formula; space group; system; functional; remark; E_vac − E_CBM [eV]
ordered In₀.₈Ga₀.₂P; I4̄m2, no. 119; (100) facet, 6.1 Å thick; r²SCAN; -; 4.6
MgZn2WN4; I-42m; (100) surface, 4.7 Å film; GGA-PBEsol; -; 5.2
In₃GaAl₂N₆; C2, no. 5; (100) facet, 14.9 Å thick; HSEsol; -; 4.0
ordered SrS₀.₈Se₀.₂; C2/m, no. 12; (100) facet, 18.4 Å thick; r²SCAN; -; 2.3
ordered InTe₀.₃₇₅Se₀.₃₇₅S₀.₂₅; -; 2D sheet; HSE; doubtful; 4.1
Ga₅NPAs₃; Cm, no. 8; (010) facet, 5.7 Å thick; HSEsol; -; 4.4
MgCd2HgTe4; -; (11-20) film, about 9 Å thick; HSE; -; 3.6
Ba₂SrSn₂Sb₄; C2/m, no. 12; (010) facet, 5.3 Å thick; GGA-PBEsol; -; 3.1
ScCuSnS₃; Cmc2₁, no. 36; (110) facet, 7.2 Å thick; r²SCAN; -; 3.8
Zn6S5Se; C2; (100) surface, 11.5 Å film; HSE; -; 3.3
BaCu₂HfSe₄; I222, no. 23; (001) facet, 4.2 Å thick; r²SCAN; -; 3.0
BaSn₂O₃; Imma, no. 74; (001) facet, 5.1 Å thick; HSE12; -; 2.5
ordered In₀.₄Ga₀.₂Al₀.₄As; C2, no. 5; (100) facet, 13.9 Å thick; HSE; -; 3.3
ordered Cd₀.₈Zn₀.₂S₀.₂Se₀.₈; R3m, no. 160; (112̄0) facet, 4.2 Å thick; GGA-PBEsol; -; 3.8
SrRhO6At; P312; (11-20) surface, 5.4 Å film; SCAN+rVV10; -; 4.5
LiGdO₂; Pnma, no. 62; (100) facet, 11.3 Å thick; r²SCAN; -; 2.2
Y2PtAs2; -; (11-20) film, about 8 Å thick (on the ordered crystal's own axes), with Ni for the outermost Pt; HISS; -; 3.3
Cd4HgS4Te; Cm; (010) surface, 8.4 Å film; LDA; -; 4.4
ScSH; P6̄m2, no. 187; (112̄0) facet, 5.2 Å thick; GGA-PBEsol; -; 3.7
Li2HgSiSe4; I-42m; (100) surface, 14.3 Å film; GGA-PBEsol; -; 4.1
CaPtP; Pmc2₁, no. 26; (110) facet, 3.8 Å thick; GGA-PBEsol; -; 2.1
Ga₂Al₂BAs₅; R3m, no. 160; (112̄0) facet, 5.8 Å thick; r2SCAN+rVV10; -; 4.7
Mg₂SeI₂; R3̄m, no. 166; 2D sheet, 1 layer thick; r2SCAN+rVV10; -; 3.2
CaAgAsO₄; I4̄, no. 82; (100) facet, 13.9 Å thick; HSE; -; 3.6